First-principles data

* Y3Ni4Pb4 (space group Immm, No. 71): r2SCAN+rVV10 density of states within about 0.4 eV of the Fermi level 0.635 states/eV per atom
* Li2LuMnSe4 (space group P2/m, No. 10): AM05 density of states within about 0.2 eV of the Fermi level 0.246 states/eV per atom, spin polarisation near the Fermi level 99.30 %, largest spin moment on one atom 3.861 μB
* Mg3Y4Ag (space group P4/mmm, No. 123), -0.5% biaxial strain parallel to (110): GGA-PBEsol volume 25.2 Å³/atom
* InFeGaF6 (space group C2, No. 5): r²SCAN largest spin moment on one atom 3.592 μB
* TiV2S6 (space group P-31m): HSE06 largest spin moment on one atom 1.340 μB
* TaW3Se8 (space group Imm2, No. 44), uniaxial ε_[100] = +1.5%, ε_⊥ = 0: r2SCAN+D3(BJ) mean distance to the nearest neighbour 2.539 Å, shortest distance from W to its first shell of neighbours 2.526 Å, longest distance from W to its first shell of neighbours 2.552 Å
* ordered PtS1.25Te0.75 (space group Pm, No. 6): r2SCAN+D3(BJ) lattice constant a 6.448 Å, lattice constant b 3.740 Å, density 8.798 g/cm³, mean distance to the nearest neighbour 2.466 Å, β of the conventional cell 91.48 °
* SnCl3Br (space group Pmn21, No. 31), pressurized to 1 GPa: TASK calculated band gap 4.20 eV